Simulation summary

| Compound | Case | Method | Remark | Shift of the vacuum level by the adsorbate (relative to the adsorbate-free surface) [eV] |
|---|---|---|---|---|
| SiO2(101) (α-cristobalite, 4.9 Si–CH3 nm⁻²) | reacted ClF3 (split into ClF (with no bond to the surface), CH3F (with CH3 from the slab, with no bond to the surface) and F (on Si)), coverage 0.61 per nm² | r2SCAN on r2SCAN+rVV10 geometries | other products may be lower | 0.39 |